Q: What does DFT (PBEsol) give for Ti2Co3Ir (Pmn21)?
A: The formation energy is -0.44 eV/atom.

Task: estimate the r²SCAN+rVV10 result for YAuO (P4/nmm).
Answer: formation energy -2.46 eV/atom

Task: estimate the PET-OMat-S (machine-learned potential) result for Ag3Br5 (C2/m).
Answer: formation energy -0.42 eV/atom

Task: estimate the rMS-RPBEl result for Ge2SbSe3 (P21/m) (remark: doubtful: it includes the strain energy of another functional's geometry).
Answer: formation energy -0.08 eV/atom

Task: estimate the r²SCAN+SOC result for B5PAs2Sb2 (Imm2) (remark: doubtful: it includes the strain energy of another functional's geometry).
Answer: formation energy 0.08 eV/atom

Q: What does MACE-MPA-0 (machine-learned potential) give for NbMo3S8 (Cm) (remark: doubtful: it includes the strain energy of another functional's geometry)?
A: The formation energy is -0.89 eV/atom.

Task: estimate the HSE06 hybrid DFT result for U2O2Te (I4/mmm) (remark: doubtful: it includes the strain energy of another functional's geometry).
Answer: formation energy -2.75 eV/atom

Task: estimate the MACE-MPA-0 (machine-learned potential) result for CaMgY2O8 (Cm).
Answer: formation energy -2.46 eV/atom